Simulation summary

HSE06 gives the CaMg₅As₄(11-20) surface (#164) (4.3 Å film) a calculated band gap of 1.8 eV.

PBEsol gives the Co₃Pt₅(110) surface (#123) (5.7 Å film) a calculated band gap of 0.0 eV.

r2SCAN+D3(BJ) predicts that the Ba₂HfO₄(001) surface (#139) (6.7 Å film) (remark: doubtful: the cell, or its vacuum, may be too small for this result) has a calculated band gap of 3.1 eV.

HSE06 predicts that the (100) surface of SrAu2Zn2 (I4/mmm) (4.2 Å film) has a calculated band gap of 0.0 eV.

HSE06 predicts that the SrIn₂I₄(001) surface (#12) (16.4 Å film) has a calculated band gap of 3.3 eV.

HSE06 predicts that the YAuBi₂(100) surface (#129) (9.2 Å film) has a calculated band gap of 0.0 eV.

HSE06 predicts that the (11-20) surface of Sc2GeTe (P63/mmc) (4.0 Å film) has a calculated band gap of 1.1 eV.

HSE06 gives the CaFe₂Si₂(101) surface (#139) (10.8 Å film) a calculated band gap of 0.0 eV.

HSE06 predicts that the IrAsTe(100) surface (#31) (5.9 Å film) has a calculated band gap of 0.2 eV.

r2SCAN predicts that MoWIr₂Rh₆Ni₆ (#121) has a calculated band gap of 0.0 eV.

PBEsol gives the (010) surface of Ga2AlB2As5 (Cm) (7.4 Å film) a calculated band gap of 0.9 eV.

vdW-DF2 gives the CoOsF₆(11-20) surface (#148) (13.0 Å film) (remark: doubtful) a calculated band gap of 0.0 eV.

HSE06 predicts that the Mg₂Ga₂Al₃(010) surface (#12) (10.1 Å film) has a calculated band gap of 0.0 eV.

HSE06 predicts that MnAu2Zn (Fm-3m) has a calculated band gap of 0.0 eV.

r2SCAN predicts that the K₂Ag₂GeS₄(001) surface (#70) (5.2 Å film) has a calculated band gap of 3.0 eV.

HISS gives the Co₃Pt₄Cu(110) surface (#123) (9.5 Å film) a calculated band gap of 0.0 eV.

HSE06+D3 gives AgNCO (#11) a calculated band gap of 4.5 eV.

HISS predicts that a 2D sheet of PbSnSe₂ (#160) (4 layers) has a calculated band gap of 0.0 eV.

PBEsol gives the (010) surface of Nb2IrPdSi2 (Pmc21) (14.6 Å film) a calculated band gap of 0.0 eV.

r2SCAN predicts that MgTi₂C (#194) has a calculated band gap of 0.0 eV.

GW (G0W0@PBEsol) predicts that the orthorhombic AgAlO₂(100) surface (8.0 Å film) has a calculated band gap of 2.9 eV. Experimentally, bulk AgAlO2 (orthorhombic β, Pna21) has a band gap of 2.95 eV.

PBEsol+D3(BJ) predicts that the SrI₂(010) surface (#61) (15.2 Å film) has a calculated band gap of 3.7 eV.

HISS predicts that a (100) surface slab of WRh₂Co (about 8 Å thick ({0001} on the underlying hexagonal axes)) has a calculated band gap of 0.0 eV.

LDA gives the PtAg(0001) surface (#164) (9.5 Å film) a calculated band gap of 0.0 eV.

r2SCAN predicts that a (010) surface slab of W₂MoVO₈ (about 10 Å thick (on the ordered crystal's own axes), with Se for the outermost O) (remark: doubtful) has a calculated band gap of 0.0 eV.

HSE06 predicts that the LaRhNiSnAs(101) surface (#129) (11.9 Å film) has a calculated band gap of 0.0 eV.

r2SCAN gives the (110) surface of PtCu2 (I41/amd) (7.8 Å film) a calculated band gap of 0.0 eV.

HSE06 predicts that the (100) surface of Zn5STe4 (Imm2) (4.2 Å film) has a calculated band gap of 3.4 eV.

HISS gives the MgCdS₂(010) surface (#26) (21.1 Å film) a calculated band gap of 3.7 eV.

vdW-DF3-opt1 predicts that Sr₄Ag (#69) has a calculated band gap of 0.0 eV.

PBEsol gives the (100) surface of Li3UO4 (I4/mmm) (11.1 Å film) (remark: doubtful) a calculated band gap of 0.0 eV.

HSEsol predicts that a (001) surface slab of BaMg₂Au (about 13 Å thick (on the ordered crystal's own axes), with In for the outermost Mg) has a calculated band gap of 0.0 eV.